Calculated properties

1. Ba5Se4Te in I4/m: DFT (PBEsol) stiffness matrix element C13 12.45 GPa, stiffness matrix element C33 88.78 GPa, stiffness matrix element C44 14.26 GPa, Poisson's ratio (Voigt–Reuss–Hill average) 0.263, longitudinal wave velocity of the polycrystalline aggregate 3.603 km/s, polycrystalline transverse sound velocity 2.045 km/s